Simulation summary

DFT (r2SCAN) gives a neutral vacancy on the B sublattice (VB) (site 1 of 5) in InB5N4As2 [Cm] (36-atom cell, from the pure elements) an E_form of 0.82 eV.